Calculated properties

Crystal, System, Functional, Remark, Result
"W/o-Hf0.5Zr0.5O2/W stack in short circuit ((001)-oriented Pca2_1 film, (110)-oriented metal)", "8-cation-layer monodomain film, cation-ordered, sharp interfaces, bcc W electrodes strained to the film lattice, 1/2 excess H per terminal cation at the top interface, P referenced to cubic fluorite and directed toward the top electrode", TASK on r²SCAN+rVV10 geometries, the same calculation in HSE06 missed its lab check, electron barrier (interface that the polarization points away from) 1.93 eV; electron barrier (interface that the polarization points toward) 2.11 eV; hole barrier (interface that the polarization points away from) 3.42 eV; hole barrier (interface that the polarization points toward) 3.24 eV
short-circuited Mo(110)/ZrO2(100)/Mo(110) capacitor with a tetragonal (P42/nmc) film, "8 cation planes thick, clamped to the polar phase's lattice, pseudocubic indices, fourfold axis in the plane along the polar phase's long axis, bcc Mo strained to fit the film, abrupt single-domain model", PBEsol on r²SCAN+rVV10 geometries, the same calculation in HSE06 missed its lab check, electron barrier (mean of both interfaces) 0.68 eV; hole barrier (mean of both interfaces) 3.36 eV
a shorted capacitor of tetragonal (P4mm) BaTiO3 (001) between SrO-ended SrRuO3(001) electrodes, "17 cation planes thick, ending in TiO2, at -2% biaxial strain, cubic perovskite SrRuO3 strained to fit the film, abrupt single-domain model", PBEsol on r²SCAN+rVV10 geometries, "the same calculation in HSE06 missed its lab check; sensitive to spin; a band edge is near the Fermi level in r2SCAN+rVV10, so carriers may spill into the film", electron barrier (interface that the polarization points away from) 1.05 eV; electron barrier (interface that the polarization points toward) -0.05 eV; hole barrier (interface that the polarization points away from) 0.80 eV; hole barrier (interface that the polarization points toward) 1.90 eV
"WN/o-HfO2/WN stack in short circuit ((111)-oriented Pca2_1 film, N-terminated (0001) electrodes)", "single-domain film of 6 cation layers, sharp interfaces, WN (NiAs structure) strained to the film lattice, P relative to cubic fluorite", TASK on r²SCAN+rVV10 geometries, the same calculation in HSE06 missed its lab check; the electrode is strained by up to 5.0%; an electrode reconstructed, electron barrier (interface that the polarization points away from) 2.69 eV; electron barrier (interface that the polarization points toward) 3.57 eV; hole barrier (interface that the polarization points away from) 3.13 eV; hole barrier (interface that the polarization points toward) 2.24 eV
a shorted capacitor of wurtzite AlN (0001) between Ti-ended TiN(111) electrodes, "10 cation planes thick, rock-salt TiN strained to fit the film, abrupt single-domain model", HSE06 band edges on the r²SCAN+rVV10 line-up, this method missed its lab check; sensitive to spin, electron barrier (interface that the polarization points away from) 2.20 eV; electron barrier (interface that the polarization points toward) 2.61 eV; hole barrier (interface that the polarization points away from) 3.48 eV; hole barrier (interface that the polarization points toward) 3.07 eV
a shorted capacitor of wurtzite GaN (0001) between O-ended RuO2(101) electrodes, "8 cation planes thick, rutile RuO2 strained to fit the film, single domain", RPBE on r²SCAN+rVV10 geometries, "the same calculation in HSE06 missed its lab check; the electrode is strained by up to 5.2%; an electrode reconstructed; an interface reacted; in GaN, electron barriers came out too high and hole barriers too low", electron barrier (interface that the polarization points away from) 1.42 eV; electron barrier (interface that the polarization points toward) 0.68 eV; hole barrier (interface that the polarization points away from) 0.63 eV; hole barrier (interface that the polarization points toward) 1.37 eV
"shorted capacitor of (0001)-oriented wurtzite-type AlN with (001)-oriented, RuO2-terminated SrRuO3 electrodes", "8 cation planes thick, cubic perovskite SrRuO3 strained to fit the film, single domain", HSE06 band edges on the r²SCAN+rVV10 line-up, this method missed its lab check; an electrode reconstructed; an interface reacted; sensitive to spin, electron barrier (interface that the polarization points away from) 3.35 eV; electron barrier (interface that the polarization points toward) 2.46 eV; hole barrier (interface that the polarization points away from) 2.30 eV; hole barrier (interface that the polarization points toward) 3.19 eV
"short-circuited WN/wz-AlN/WN heterostructure (N-terminated electrodes, all layers (0001)-oriented)", "8 cation layers thick, NiAs-type WN strained to match the film, abrupt interfaces, single domain", RPBE on r²SCAN+rVV10 geometries, the same calculation in HSE06 missed its lab check; an electrode reconstructed; sensitive to spin, electron barrier (interface that the polarization points away from) 3.52 eV; electron barrier (interface that the polarization points toward) 3.60 eV; hole barrier (interface that the polarization points away from) 0.83 eV; hole barrier (interface that the polarization points toward) 0.74 eV
tetragonal KNbO3(001) thin film (space group P4mm) with palladium (001) top and bottom electrodes shorted together, "17 cation planes thick, ending in NbO2, fcc Pd strained to fit the film, abrupt single-domain model", r²SCAN+rVV10, "the same calculation in HSE06 missed its lab check; sensitive to the k-mesh; carriers spilled into the film in r2SCAN+rVV10, so barriers and fields reflect a pinned band edge, not the interface", electron barrier (interface that the polarization points away from) -0.05 eV; electron barrier (interface that the polarization points toward) -0.44 eV; hole barrier (interface that the polarization points away from) 2.03 eV; hole barrier (interface that the polarization points toward) 2.42 eV
"TiN/o-Hf0.5Zr0.5O2/TiN stack in short circuit ((001)-oriented Pca2_1 film, Ti-terminated (111) electrodes)", "8 cation planes thick, ordered alloy, rock-salt TiN strained to fit the film, abrupt single-domain model, polarization counted from cubic fluorite, with 1 O removed for each outermost cation at its top interface, polarized toward the top interface", TASK on r²SCAN+rVV10 geometries, "the same calculation in HSE06 missed its lab check; a band edge is near the Fermi level in r2SCAN+rVV10, so carriers may spill into the film", electron barrier (interface that the polarization points away from) 1.03 eV; electron barrier (interface that the polarization points toward) -0.01 eV; hole barrier (interface that the polarization points away from) 4.28 eV; hole barrier (interface that the polarization points toward) 5.32 eV
WZ ZnO(0001) between (0001)-oriented ruthenium plates with no voltage across them, "8 cation planes thick, hcp Ru strained to fit the film, abrupt single-domain model", LDA on r²SCAN+rVV10 geometries, "the same calculation in HSE06 missed its lab check; carriers spilled into the film in r2SCAN+rVV10, so barriers and fields reflect a pinned band edge, not the interface", electron barrier (interface that the polarization points away from) -0.83 eV; electron barrier (interface that the polarization points toward) 0.07 eV; hole barrier (interface that the polarization points away from) 1.58 eV; hole barrier (interface that the polarization points toward) 0.68 eV
tetragonal PbTiO3(001) thin film (space group P4mm) with iridium (001) top and bottom electrodes shorted together, "17 cation planes thick, ending in TiO2, fcc Ir strained to fit the film, abrupt single-domain model", r²SCAN+rVV10, "the same calculation in HSE06 missed its lab check; carriers spilled into the film in r2SCAN+rVV10, so barriers and fields reflect a pinned band edge, not the interface", electron barrier (interface that the polarization points away from) 0.50 eV; electron barrier (interface that the polarization points toward) -0.39 eV; hole barrier (interface that the polarization points away from) 1.50 eV; hole barrier (interface that the polarization points toward) 2.39 eV
WZ AlN(0001) between (0001)-oriented cobalt plates with no voltage across them, "8 cation planes thick, hcp Co strained to fit the film, abrupt single-domain model", LDA on r²SCAN+rVV10 geometries, the same calculation in HSE06 missed its lab check; an electrode reconstructed, electron barrier (interface that the polarization points away from) 2.56 eV; electron barrier (interface that the polarization points toward) 2.63 eV; hole barrier (interface that the polarization points away from) 1.76 eV; hole barrier (interface that the polarization points toward) 1.69 eV
short-circuited Cu(111)/wurtzite AlN(0001)/Cu(111) capacitor, "8 cation layers thick, fcc Cu strained to match the film, abrupt interfaces, single domain", r²SCAN+rVV10, the same calculation in HSE06 missed its lab check, electron barrier (interface that the polarization points away from) 3.19 eV; electron barrier (interface that the polarization points toward) 2.80 eV; hole barrier (interface that the polarization points away from) 1.73 eV; hole barrier (interface that the polarization points toward) 2.12 eV
a shorted capacitor of wurtzite Al0.67Sc0.33N (0001) between Al(111) electrodes, "8 cation planes thick, ordered alloy with zigzag chains of the rarer cation, fcc Al strained to fit the film, abrupt single-domain model, with 1/3 O added for each outermost cation at its top interface, polarized toward the top interface", RPBE on r²SCAN+rVV10 geometries, the same calculation in HSE06 missed its lab check; an electrode reconstructed, electron barrier (interface that the polarization points away from) 0.78 eV; electron barrier (interface that the polarization points toward) 0.67 eV; hole barrier (interface that the polarization points away from) 2.17 eV; hole barrier (interface that the polarization points toward) 2.28 eV
"shorted SrIrO3(001)/PbZr0.5Ti0.5O3(001)/SrIrO3(001) MFM stack (tetragonal P4mm ferroelectric, IrO2 electrode termination)", "17 cation planes thick, ending in PbO, ordered alloy, cubic perovskite SrIrO3 strained to fit the film, abrupt single-domain model", TASK on r²SCAN+rVV10 geometries, the same calculation in HSE06 missed its lab check; sensitive to spin, electron barrier (interface that the polarization points away from) 2.42 eV; electron barrier (interface that the polarization points toward) 1.04 eV; hole barrier (interface that the polarization points away from) 1.00 eV; hole barrier (interface that the polarization points toward) 2.38 eV
(0001)-oriented wurtzite Al0.67Sc0.33N between short-circuited nitrogen-terminated NbN(111) electrodes, "idealized single-domain stack with sharp interfaces, film of 8 cation planes with minority cations ordered in zigzag chains, its in-plane lattice imposed on NbN (NaCl prototype)", RPBE on r²SCAN+rVV10 geometries, the same calculation in HSE06 missed its lab check; the electrode is strained by up to 5.0%; an electrode reconstructed, electron barrier (interface that the polarization points away from) 1.49 eV; electron barrier (interface that the polarization points toward) 1.37 eV; hole barrier (interface that the polarization points away from) 1.50 eV; hole barrier (interface that the polarization points toward) 1.62 eV
(0001)-oriented wurtzite Al0.67Sc0.33N between short-circuited titanium-terminated TiN(111) electrodes, "8 cation planes thick, ordered alloy with zigzag chains of the rarer cation, at -1% biaxial strain, rock-salt TiN strained to fit the film, abrupt single-domain model", PBEsol on r²SCAN+rVV10 geometries, the same calculation in HSE06 missed its lab check; the electrode is strained by up to 6.5%, electron barrier (interface that the polarization points away from) 0.64 eV; electron barrier (interface that the polarization points toward) 1.65 eV; hole barrier (interface that the polarization points away from) 2.38 eV; hole barrier (interface that the polarization points toward) 1.37 eV
short-circuited Ir(111)/wurtzite ZnO(0001)/Ir(111) capacitor, "8 cation layers thick, fcc Ir strained to match the film, abrupt interfaces, single domain", PBEsol on r²SCAN+rVV10 geometries, "the same calculation in HSE06 missed its lab check; carriers spilled into the film in r2SCAN+rVV10, so barriers and fields reflect a pinned band edge, not the interface", electron barrier (interface that the polarization points away from) -0.67 eV; electron barrier (interface that the polarization points toward) 0.14 eV; hole barrier (interface that the polarization points away from) 1.38 eV; hole barrier (interface that the polarization points toward) 0.57 eV
a shorted capacitor of wurtzite Al0.75Sc0.25N (0001) between Si-ended CoSi2(111) electrodes, "8 cation planes thick, ordered alloy with zigzag chains of the rarer cation, fluorite-type CoSi2 strained to fit the film, abrupt single-domain model", PBEsol with a finer k-mesh on r²SCAN+rVV10 geometries, the same calculation in HSE06 missed its lab check; an electrode reconstructed, electron barrier (interface that the polarization points away from) 1.14 eV; electron barrier (interface that the polarization points toward) 1.54 eV; hole barrier (interface that the polarization points away from) 2.45 eV; hole barrier (interface that the polarization points toward) 2.05 eV
a shorted capacitor of polar (Pca21) HfO2 (001) between Nb-ended NbN(111) electrodes, "8 cation planes thick, rock-salt NbN strained to fit the film, abrupt single-domain model, polarization counted from cubic fluorite", RPBE on r²SCAN+rVV10 geometries, the same calculation in HSE06 missed its lab check, electron barrier (interface that the polarization points away from) 1.29 eV; electron barrier (interface that the polarization points toward) 1.91 eV; hole barrier (interface that the polarization points away from) 3.32 eV; hole barrier (interface that the polarization points toward) 2.70 eV
shorted ferroelectric capacitor with P4mm KNbO3(001) meeting the terminal Ir plane of IrAl(001) at both interfaces, "film: 17 cation layers, termination: NbO2, electrodes: IrAl (CsCl prototype) strained to the film, model: abrupt single-domain", TASK on r²SCAN+rVV10 geometries, "the same calculation in HSE06 missed its lab check; the electrode is strained by up to 6.1%; sensitive to the k-mesh; carriers spilled into the film in r2SCAN+rVV10, so barriers and fields reflect a pinned band edge, not the interface", electron barrier (interface that the polarization points away from) 0.23 eV; electron barrier (interface that the polarization points toward) -0.56 eV; hole barrier (interface that the polarization points away from) 2.21 eV; hole barrier (interface that the polarization points toward) 2.99 eV
a shorted capacitor of polar (Pca21) Hf0.5Zr0.5O2 (111) between Ru(0001) electrodes, "6 cation planes thick, ordered alloy, hcp Ru strained to fit the film, abrupt single-domain model, polarization counted from cubic fluorite, with 1 O added for each outermost cation at its top interface, polarized toward the top interface", PBEsol with a finer k-mesh on r²SCAN+rVV10 geometries, the same calculation in HSE06 missed its lab check, electron barrier (interface that the polarization points away from) 1.61 eV; electron barrier (interface that the polarization points toward) 2.27 eV; hole barrier (interface that the polarization points away from) 2.42 eV; hole barrier (interface that the polarization points toward) 1.76 eV
tetragonal KNbO3(001) thin film (space group P4mm) with rhodium (001) top and bottom electrodes shorted together, "17 cation planes thick, ending in NbO2, fcc Rh strained to fit the film, abrupt single-domain model", r²SCAN+rVV10, "the same calculation in HSE06 missed its lab check; sensitive to the k-mesh; carriers spilled into the film in r2SCAN+rVV10, so barriers and fields reflect a pinned band edge, not the interface", electron barrier (interface that the polarization points away from) 0.15 eV; electron barrier (interface that the polarization points toward) -0.51 eV; hole barrier (interface that the polarization points away from) 1.83 eV; hole barrier (interface that the polarization points toward) 2.49 eV